CoRuZrSc(110) surface (No. 216), 6.7-Å-thick slab by BEEF-vdW (remark: doubtful: it includes the strain energy of another functional's geometry) -> γ_surf 2.01 J m-2
Cu2Ag (No. 139) by DFT (PBEsol) -> V/N 13.2 Å3/atom
NiY2F8(110) surface (No. 12), 16.5-Å-thick slab by DFT-LDA -> conduction band minimum below the vacuum level 4.85 eV
La2LuScO6 (P-6m2), (11-20) surface, 5.6 Å film by r2SCAN+D3(BJ)-ATM -> ionisation energy 4.42 eV
Pd11SiIn4 (Immm), middle pair by HSE06 hybrid DFT -> mean density of states in a window of roughly ±0.4 eV centred on EF 0.270 states/eV per atom
In2NiIrMg4 (No. 187), Al_Mg center (next to 3 In, 3 Ir, 4 Mg and 1 Ni), x_Al = 25% by r2SCAN meta-GGA -> mean density of states in a window of roughly ±0.4 eV centred on EF 0.371 states/eV per atom
AgRhCa2N (No. 123) by DFT-LDA -> theoretical energy band gap 0.00 eV
full-Heusler GaMnCo2, Si_Ga center, site fraction 1/8 by r2SCAN meta-GGA -> mean density of states in a window of roughly ±0.4 eV centred on EF 0.688 states/eV per atom, spin polarization ratio near the Fermi energy 17.60 %, cell spin magnetic moment 35.24 μ_B, maximum local spin moment 3.162 μ_B
Pd4Si(100) surface (No. 125), 11.0-Å-thick slab by HSE06 hybrid DFT (remark: doubtful: it includes the strain energy of another functional's geometry) -> γ_surf 1.62 J m-2
Ni2PdFe2Mn(110) surface (No. 123), 3.7-Å-thick slab by r2SCAN+rVV10 -> workfunction 4.55 eV
InYI6 (No. 5), 2D slab, layer number N = 1 by MS1 (remark: doubtful: it includes the strain energy of another functional's geometry) -> ΔHf -1.11 eV/atom
SnTaS4 (No. 12) by HSE12 -> theoretical energy band gap 0.00 eV
Pd2Co3 (No. 156), Ag_Pd center (site 2 of 4), x_Ag = 25% by DFT (PBEsol) -> mean density of states in a window of roughly ±0.4 eV centred on EF 0.953 states/eV per atom, spin polarization ratio near the Fermi energy -61.52 %, cell spin magnetic moment 11.17 μ_B, maximum local spin moment 1.942 μ_B
Cu8Rh(110) surface (No. 139), 5.4-Å-thick slab by DFT (PBEsol) -> workfunction 4.70 eV
SnCrO4(100) surface (No. 119), 7.6-Å-thick slab by r2SCAN meta-GGA -> ionisation energy 5.84 eV
GaTi3C(110) surface (No. 12), 5.9-Å-thick slab by r2SCAN meta-GGA -> γ_surf 2.51 J m-2
ReAcMgO6(11-20) surface (No. 149), 10.5-Å-thick slab by HSEsol (remark: doubtful: it includes the strain energy of another functional's geometry) -> γ_surf 1.01 J m-2
Fe4Co3Ni (R-3m), neutral Fe-on-Co antisite (site 2 of 2), 32-atom cell, from the pure elements by r2SCAN meta-GGA -> formation energy 0.17 eV
CoIn2 (I4/mcm), (101) surface, 4.2 Å film by HSE06 hybrid DFT -> theoretical energy band gap 0.34 eV
Ni2Ge3O8(110) surface (No. 12), 9.8-Å-thick slab by vdW-DF2 -> ionisation energy 6.40 eV
CrInCs2I6(110) surface (No. 225), 8.3-Å-thick slab by DFT (PBEsol) (remark: not the ground state) -> γ_surf 0.13 J m-2
Zn3Hg2Cd2Te7 (No. 8), neutral V_Cd center (site 1 of 2), vs. pure elements, 42 atoms/cell by DFT (PBEsol) -> formation energy 1.95 eV
ZnCuPt2Sc4, (11-20)-oriented film, t_film ≈ 9 Å, surface ∥ parent {110}_cubic, outermost Cu → Au by MVS -> mean density of states in a window of roughly ±0.2 eV centred on EF 0.711 states/eV per atom
Zr5S2(001) surface (No. 15), 9.6-Å-thick slab by BEEF-vdW -> workfunction 3.69 eV